{"compound": "intermetallic Y₃Rh₂IrZn₃", "space_group": "P-62m, #189", "method": "r2SCAN", "first-neighbor distance r(Ir–Zn) [Å]": 2.61, "first-neighbor distance r(Rh–Zn) [Å]": 2.73, "first-neighbor distance r(Y–Ir) [Å]": 2.88}
{"compound": "AgB3O5", "space_group": "Pna21", "method": "r2SCAN", "m_e* along c [m0]": 0.79, "electron effective mass along the b axis [m0]": 1.0, "conduction-band effective mass along a [m0]": 1.1}
{"compound": "Ba2Au3In4Sn", "space_group": "P-4m2", "method": "r2SCAN", "Ba 5p orbital occupancy per atom": 6.0, "centroid of the occupied Ba 5p PDOS (E_F = 0) [eV]": -13.84, "Au 5d orbital occupancy per atom": 9.7, "centroid of the occupied Au 5d PDOS (E_F = 0) [eV]": -4.63, "In 5s orbital occupancy per atom": 1.4, "centroid of the occupied In 5s PDOS (E_F = 0) [eV]": -5.42}
{"compound": "AgAu4Zn", "space_group": "C2/m", "method": "r2SCAN", "modulus of rigidity [GPa]": 17.3, "modulus of elasticity in tension [GPa]": 49.8, "Poisson's ratio (μ)": 0.44, "density [g cm⁻³]": 15.7, "bulk modulus [GPa]": 138, "universal elastic anisotropy index": 2.1}
{"compound": "SmHCl₂", "space_group": "R3m, #160", "method": "r2SCAN+rVV10", "first-neighbor distance r(Sm–H) [Å]": 2.21, "first-neighbor distance r(Sm–Cl) [Å]": 2.83}
{"compound": "intermetallic Zr₆TiZn₅", "space_group": "Cmmm, #65", "method": "r2SCAN", "average Zr Bader charge [e]": 0.96, "average Ti Bader charge [e]": 0.19, "average Zn Bader charge [e]": -1.19}
{"compound": "LiFeV(P2O7)2", "space_group": "P1", "method": "r2SCAN+U", "EFG tensor eigenvalue V_zz for Li [×10²¹ V/m²]": 0.152, "asymmetry parameter η of the Li EFG tensor": 0.44, "magnitude of the Li quadrupole coupling constant [MHz]": 0.147, "highest-frequency Li NQR line [MHz]": 0.076, "EFG tensor eigenvalue V_zz for Fe [×10²¹ V/m²]": 2.93, "asymmetry parameter η of the Fe EFG tensor": 0.98}
{"compound": "ScZr₂NiCu₂Al₃", "space_group": "Amm2, #38", "method": "r2SCAN", "first-neighbor distance r(Cu–Al) [Å]": 2.51, "first-neighbor distance r(Ni–Al) [Å]": 2.53, "first-neighbor distance r(Sc–Ni) [Å]": 2.67, "first-neighbor distance r(Zr–Ni) [Å]": 2.67}
{"compound": "La3IrAl3Ge2", "space_group": "P-62m", "method": "r2SCAN", "modulus of rigidity [GPa]": 46.0, "modulus of elasticity in tension [GPa]": 116, "Poisson's ratio (μ)": 0.26, "density [g cm⁻³]": 6.83, "bulk modulus [GPa]": 80.0, "universal elastic anisotropy index": 1.3}
{"compound": "Ba2Te3O8", "space_group": "C2/c", "method": "r2SCAN+rVV10", "formation energy per atom [eV/atom]": -1.8}
{"compound": "FrIrCl₆ (francium iridium chloride)", "space_group": "R-3m, #166", "method": "r2SCAN+rVV10", "mean Bader basin volume V_Bader of Fr [Å3]": 42.9, "mean Bader basin volume V_Bader of Ir [Å3]": 13.5, "mean Bader basin volume V_Bader of Cl [Å3]": 29.3}
{"compound": "intermetallic Rh₈Pt", "space_group": "I4/mmm, #139", "method": "r2SCAN", "width of the energy range where the principal components of Re ε differ in sign [eV]": 0.00, "mean ε2 over 800–2500 nm (interband only, no Drude term)": 62}
{"compound": "La₃BiSb₂ (lanthanum bismuth antimonide)", "space_group": "Immm, #71", "method": "r2SCAN+rVV10", "bulk modulus B [GPa]": 56}
{"compound": "GaSnS₃ (gallium tin sulfide)", "space_group": "P2₁, #4", "method": "r2SCAN+rVV10", "average Ga Bader charge [e]": 1.30, "average Sn Bader charge [e]": 1.36, "average S Bader charge [e]": -0.88}
{"compound": "parkerite-type Pd₃Bi₂Se₂", "method": "r2SCAN", "Pd 4d partial density of states at the Fermi level per eV per Pd atom": 0.16, "Bi 6s partial density of states at the Fermi level per eV per Bi atom": 0.014, "Bi 6p partial density of states at the Fermi level per eV per Bi atom": 0.44, "Se 4p partial density of states at the Fermi level per eV per Se atom": 0.23}
{"compound": "Mg₃Rh₄Ge (magnesium rhodium germanide)", "space_group": "I4/mmm, #139", "method": "r2SCAN", "DOS at E_F [per eV per atom]": 0.31}
{"compound": "intermetallic SrMgZn₂Ga", "space_group": "Imm2, #44", "method": "r2SCAN", "EFG tensor eigenvalue V_zz for Sr [×10²¹ V/m²]": 3.31, "asymmetry parameter η of the Sr EFG tensor": 0.02, "magnitude of the Sr quadrupole coupling constant [MHz]": 24.4, "highest-frequency Sr NQR line [MHz]": 4.07, "EFG tensor eigenvalue V_zz for Mg [×10²¹ V/m²]": 0.54, "asymmetry parameter η of the Mg EFG tensor": 0.28}
{"compound": "AgInTe₂ (silver indium telluride)", "space_group": "P-4m2, #115", "method": "r2SCAN+rVV10", "mean Bader basin volume V_Bader of Ag [Å3]": 25.3, "mean Bader basin volume V_Bader of In [Å3]": 24.9, "mean Bader basin volume V_Bader of Te [Å3]": 41.7}
{"compound": "intermetallic La₂In₃Sn", "space_group": "Pmm2, #25", "method": "r2SCAN", "mean Bader basin volume V_Bader of La [Å3]": 26.4, "mean Bader basin volume V_Bader of In [Å3]": 30.2, "mean Bader basin volume V_Bader of Sn [Å3]": 33.1}
{"compound": "C14H14N2S3", "space_group": "P-1", "method": "r2SCAN+rVV10", "m_e* (3° from [1−10]) [m0]": 0.68, "m_e* (12° from [11−1]) [m0]": 8.2, "m_e* (11° from [101]) [m0]": 14}
{"compound": "RaY2F8", "space_group": "C2/m", "method": "r2SCAN", "first-neighbor distance r(Y–F) [Å]": 2.25, "first-neighbor distance r(Ra–F) [Å]": 2.81}
{"compound": "Ba₂Pd₃CuGe₄ (barium palladium copper germanide)", "space_group": "P-4m2, #115", "method": "r2SCAN", "interband ε_2 at 0.5 eV": 68, "interband ε_2 at 0.75 eV": 46, "interband ε_2 at 1 eV": 28, "interband ε_2 at 1.25 eV": 20, "interband ε_2 at 1.5 eV": 23, "interband ε_2 at 2 eV": 11}
{"compound": "FrFePO4·6H2O", "space_group": "Imm2", "method": "r2SCAN+U", "magnetic moment [Bohr magnetons per atom]": 0.2}
{"compound": "intermetallic CaCu₉Zn₂", "space_group": "I4₁/amd, #141", "method": "r2SCAN", "mean Bader basin volume V_Bader of Ca [Å3]": 13.3, "mean Bader basin volume V_Bader of Cu [Å3]": 13.9, "mean Bader basin volume V_Bader of Zn [Å3]": 12.7}